DFT results

According to DFT (r2SCAN), InTi$_{36}$MgSi$_{16}$N$_{18}$ (space group P-6m2) has a heat of formation of -1.28 eV/atom.

According to DFT (r2SCAN), Cu6InO8 (space group Fm-3m) has a bulk modulus B$_{0}$ of 150 GPa.

At the DFT (r2SCAN) level, Ni2Pd5 (space group P-3) shows an elastic shear modulus of 66 GPa and a Young modulus of 176 GPa.

According to DFT (r2SCAN), Al$_{6}$Ni$_{9}$Si$_{10}$ (space group R3m) has a magnetic moment of 0.00 μB per atom.